{"formula": "gaseous InMe(OH)2⁻", "case": "doublet, anion of: dihydroxo(methyl)indium", "xc": "ωB97X-D3(BJ)", "In–C interatomic distance [angstrom]": 2.209, "min. In-O distance (centre to ligand) [angstrom]": 2.086, "longest centre–ligand distance r_max(In–O) [angstrom]": 2.098, "smallest angle subtended at indium by its carbon and oxygen neighbours [deg]": 107, "largest C–In–O bond angle [deg]": 110, "bond angle ∠(O–In–O) [deg]": 102}
{"formula": "gaseous InMe2(SH)⁺", "case": "doublet, cation of: dimethyl(sulfanyl)indium", "xc": "ωB97X-D3(BJ)", "distance from central In to ligand C [angstrom]": 2.096, "In–S interatomic distance [angstrom]": 2.762, "bond angle ∠(C–In–C) [deg]": 163, "θ(C–In–S) [deg]": 98}
{"formula": "gaseous InMe2(SH)", "xc": "PBE0-D3(BJ)", "In-C bond length (central atom to ligand) [angstrom]": 2.147, "In-S bond length (central atom to ligand) [angstrom]": 2.414, "IAO atomic charge at the In centre [e]": 0.91, "Bader partial charge on the In centre [e]": 1.24}
{"formula": "gaseous InMeEt⁻", "case": "singlet, anion of: ethyl(methyl)indium", "xc": "ωB97X-D3(BJ)", "distance from central In to ligand C [angstrom]": 2.286, "bond angle ∠(C–In–C) [deg]": 93}
{"formula": "gaseous In(C5Me5)", "case": "name: (pentamethylcyclopentadienyl)indium", "xc": "ωB97X-D3(BJ)", "distance from central In to ligand C [angstrom]": 2.554}
{"formula": "gaseous InMeI⁻", "case": "singlet, anion of: iodo(methyl)indium", "xc": "ωB97X-D3(BJ)", "In–C interatomic distance [angstrom]": 2.263, "In–I interatomic distance [angstrom]": 2.903, "θ(C–In–I) [deg]": 91}
{"formula": "gaseous InMe2(NHMe)", "case": "name: dimethyl(methylamido)indium", "xc": "ωB97X-D3(BJ)", "distance from central In to ligand C [angstrom]": 2.139, "In–N interatomic distance [angstrom]": 2.021, "bond angle ∠(C–In–C) [deg]": 132, "smallest angle subtended at indium by its carbon and nitrogen neighbours [deg]": 113, "largest C–In–N bond angle [deg]": 115}
{"formula": "gaseous InMe2(OiPr)⁺", "case": "doublet, cation of: isopropoxodimethylindium", "xc": "ωB97X-D3(BJ)", "distance from central In to ligand C [angstrom]": 2.091, "In–O interatomic distance [angstrom]": 2.294, "bond angle ∠(C–In–C) [deg]": 164, "smallest angle subtended at indium by its carbon and oxygen neighbours [deg]": 97, "largest C–In–O bond angle [deg]": 99}
{"formula": "gaseous InMe2(OSiMe3)", "case": "name: dimethyl(trimethylsiloxo)indium", "xc": "ωB97X-D3(BJ)", "distance from central In to ligand C [angstrom]": 2.131, "In–O interatomic distance [angstrom]": 2.000, "bond angle ∠(C–In–C) [deg]": 138, "smallest angle subtended at indium by its carbon and oxygen neighbours [deg]": 109, "largest C–In–O bond angle [deg]": 113}
{"formula": "gaseous InMe(NEt2)", "case": "name: (diethylamido)(methyl)indium", "xc": "ωB97X-D3(BJ)", "distance from central In to ligand C [angstrom]": 2.190, "In–N interatomic distance [angstrom]": 2.050, "θ(C–In–N) [deg]": 112}
{"formula": "gaseous [InMe2(OtBu)]2", "xc": "PBE0-D3(BJ)", "In-C bond length (central atom to ligand) [angstrom]": 2.150, "In-O bond length (central atom to ligand) [angstrom]": 2.166, "IAO atomic charge at the In centre [e]": 1.04, "Bader partial charge on the In centre [e]": 1.47, "M···M distance (M = central atom) [angstrom]": 3.397}
{"formula": "gaseous InMe3(NH3)", "case": "name: amminetrimethylindium", "xc": "ωB97X-D3(BJ)", "distance from central In to ligand C [angstrom]": 2.167, "In–N interatomic distance [angstrom]": 2.421, "bond angle ∠(C–In–C) [deg]": 119, "θ(C–In–N) [deg]": 96}
{"formula": "gaseous In(CH2tBu)Cl2⁻", "case": "doublet, anion of: dichloro(neopentyl)indium", "xc": "ωB97X-D3(BJ)", "distance from central In to ligand C [angstrom]": 2.215, "distance from central In to ligand Cl [angstrom]": 2.472, "smallest angle subtended at indium by its carbon and chlorine neighbours [deg]": 103, "largest C–In–Cl bond angle [deg]": 112, "bond angle ∠(Cl–In–Cl) [deg]": 104}
{"formula": "gaseous InMe(OH)2", "xc": "PBE0-D3(BJ)", "In-C bond length (central atom to ligand) [angstrom]": 2.122, "In-O bond length (central atom to ligand) [angstrom]": 1.993, "IAO atomic charge at the In centre [e]": 1.26, "Bader partial charge on the In centre [e]": 1.60}
{"formula": "gaseous InMe2(hfac)", "case": "hfac: hexafluoroacetylacetonato", "xc": "PBE0-D3(BJ)", "In-C bond length (central atom to ligand) [angstrom]": 2.127, "In-O bond length (central atom to ligand) [angstrom]": 2.216, "IAO atomic charge at the In centre [e]": 1.12, "Bader partial charge on the In centre [e]": 1.46}
{"formula": "gaseous InMe(OSiH3)⁺", "case": "singlet, cation of: methyl(siloxo)indium", "xc": "ωB97X-D3(BJ)", "In–C interatomic distance [angstrom]": 2.074, "In–O interatomic distance [angstrom]": 1.868, "θ(C–In–O) [deg]": 176}